| formula | symmetry | case | functional | result |
|---|---|---|---|---|
| La3NiGe2 | Pnma | - | r²SCAN | shear modulus G 29 GPa; Young's modulus E 75 GPa |
| Ca3C3Te | Cmcm | - | r2SCAN+rVV10 | computed Eg^dir 0.44 eV |
| LuGa3O6 | C2/c | - | r2SCAN+rVV10 | average volume per atom 11.3 A^3/atom |
| LiMnSe2 | Fd-3m | - | r²SCAN | formation energy -1.01 eV atom⁻¹ |
| orthorhombic TiNiSi | Pnma | - | r²SCAN | magnetization M 0.00 μ_B/atom |
| SrAg2As2O7 | C2 | - | HSE06 | computed E_gap 3.16 eV |
| CuHfMoS4 | Imma | - | r²SCAN | average volume per atom 19.1 A^3/atom |
| FeCoNi2B2 | Fmm2 | - | r²SCAN | density 8.02 g/cm3; E_coh per atom 5.40 eV atom⁻¹; Fermi-level density of states 0.576 per eV per atom |
| Sc2HfSi | P63/mmc | - | r²SCAN | magnetization M 0.61 μ_B/atom |
| CsInO2 | Pbca | - | r²SCAN | compression modulus 48 GPa |
| Zn11Sn3Ge4Sb2Te10 | I-4m2 | (105) slab | r2SCAN+rVV10 | surface energy σ 0.67 J/m2 |
| Co3PdCu4Be2 | P4/mmm | double counting: fixed, bands: pbesol, kelvin: 600 | PBEsol+DMFT at 600 K with a fixed double counting, paramagnetic | paramagnetic DMFT band gap 0.0 eV; m*/m_DFT from DMFT 1.90; Sommerfeld coefficient γ per formula unit from DMFT 43.2 mJ/(mol K²); largest long-time local moment (z component, paramagnetic DMFT) 0.70 μ_B; largest instantaneous local magnetic moment along one axis from DMFT 1.52 μ_B |